Ca₂CrRuO₆ (P2₁/c, no. 14) by PBEsol with ACBN0's U's → mean ACBN0 U_p of the most electronegative anion 7.4 eV
CuBe₂O₃ (P4₂/mmc, no. 131) by PBEsol with ACBN0's U's → mean ACBN0 U_p of the most electronegative anion 6.4 eV